Simulation summary

Compound & Space group & System & Method & Remark & Result \\
\hline
Ta & No. 229 & (100) equi-biaxial tensile straining with free Poisson relaxation perpendicular to the plane & RPBE & - & in-plane Cauchy stress (σ$_1$ + σ$_2$)/2 under 15% biaxial strain 21.6 GPa; in-plane Cauchy stress (σ$_1$ + σ$_2$)/2 under 15.5% biaxial strain 21.2 GPa; in-plane Cauchy stress (σ$_1$ + σ$_2$)/2 under 16% biaxial strain 18.0 GPa \\
Si & No. 227 & (110) equi-biaxial tensile straining with free Poisson relaxation perpendicular to the plane & r2SCAN & - & in-plane Cauchy stress (σ$_1$ + σ$_2$)/2 under 0.8% biaxial strain 1.75 GPa; in-plane Cauchy stress (σ$_1$ + σ$_2$)/2 under 2% biaxial strain 4.24 GPa; in-plane Cauchy stress (σ$_1$ + σ$_2$)/2 under 4% biaxial strain 7.98 GPa; in-plane Cauchy stress (σ$_1$ + σ$_2$)/2 under 6% biaxial strain 11.2 GPa; in-plane Cauchy stress (σ$_1$ + σ$_2$)/2 under 8% biaxial strain 13.8 GPa; in-plane Cauchy stress (σ$_1$ + σ$_2$)/2 under 10% biaxial strain 15.8 GPa \\
HfO$_2$ & No. 14 & baddeleyite-type, a < b < c setting, β = 100°, isotropic in-plane tensile strain in (010), stress-free along the normal & r2SCAN & past the first instability in r2SCAN & in-plane Cauchy stress (σ$_1$ + σ$_2$)/2 under 5% biaxial strain 14.2 GPa; in-plane Cauchy stress (σ$_1$ + σ$_2$)/2 under 6% biaxial strain 15.0 GPa; in-plane Cauchy stress (σ$_1$ + σ$_2$)/2 under 7% biaxial strain 14.5 GPa; in-plane Cauchy stress (σ$_1$ + σ$_2$)/2 under 8% biaxial strain 13.2 GPa \\
TaN & No. 187 & WC-type, equibiaxial tensile strain in the (10$\bar{1}$0) plane, relaxed along the plane normal & PBEsol & - & in-plane Cauchy stress (σ$_1$ + σ$_2$)/2 under 0.8% biaxial strain 6.33 GPa; in-plane Cauchy stress (σ$_1$ + σ$_2$)/2 under 2% biaxial strain 15.1 GPa; in-plane Cauchy stress (σ$_1$ + σ$_2$)/2 under 4% biaxial strain 28.0 GPa; in-plane Cauchy stress (σ$_1$ + σ$_2$)/2 under 6% biaxial strain 38.3 GPa; in-plane Cauchy stress (σ$_1$ + σ$_2$)/2 under 8% biaxial strain 46.4 GPa; in-plane Cauchy stress (σ$_1$ + σ$_2$)/2 under 10% biaxial strain 52.4 GPa \\
Si3N4 & P63/m & β-Si3N4-type structure, in biaxial tension in (0001), equal strains in the plane, free along its normal & PBEsol & - & in-plane Cauchy stress (σ$_1$ + σ$_2$)/2 under 12% biaxial strain 42.8 GPa; in-plane Cauchy stress (σ$_1$ + σ$_2$)/2 under 13.1% biaxial strain 43.1 GPa; in-plane Cauchy stress (σ$_1$ + σ$_2$)/2 under 14% biaxial strain 43.0 GPa; in-plane Cauchy stress (σ$_1$ + σ$_2$)/2 under 15% biaxial strain 41.3 GPa; in-plane Cauchy stress (σ$_1$ + σ$_2$)/2 under 16% biaxial strain 34.9 GPa \\
SiO$_2$ & No. 152 & α-quartz phase, (10$\bar{1}$0) biaxial tension with equal in-plane strains, zero out-of-plane normal stress & r2SCAN & - & in-plane Cauchy stress (σ$_1$ + σ$_2$)/2 under 0.8% biaxial strain 0.83 GPa; in-plane Cauchy stress (σ$_1$ + σ$_2$)/2 under 2% biaxial strain 2.03 GPa; in-plane Cauchy stress (σ$_1$ + σ$_2$)/2 under 4% biaxial strain 4.23 GPa; in-plane Cauchy stress (σ$_1$ + σ$_2$)/2 under 4.5% biaxial strain 4.81 GPa; in-plane Cauchy stress (σ$_1$ + σ$_2$)/2 under 5% biaxial strain 5.42 GPa; in-plane Cauchy stress (σ$_1$ + σ$_2$)/2 under 6% biaxial strain 7.21 GPa \\
Ga$_2$O$_3$ & No. 12 & β-Ga2O3-type structure, b < c < a, β = 104°, equibiaxial tensile strain in the (001) plane, relaxed along the plane normal & PBEsol & past the first instability in r2SCAN & in-plane Cauchy stress (σ$_1$ + σ$_2$)/2 under 12% biaxial strain 23.9 GPa \\
NiAl & Pm-3m & in biaxial tension in (100), equal strains in the plane, free along its normal & PBEsol & - & in-plane Cauchy stress (σ$_1$ + σ$_2$)/2 under 0.8% biaxial strain 1.48 GPa; in-plane Cauchy stress (σ$_1$ + σ$_2$)/2 under 2% biaxial strain 3.82 GPa; in-plane Cauchy stress (σ$_1$ + σ$_2$)/2 under 4% biaxial strain 7.70 GPa; in-plane Cauchy stress (σ$_1$ + σ$_2$)/2 under 6% biaxial strain 11.4 GPa \\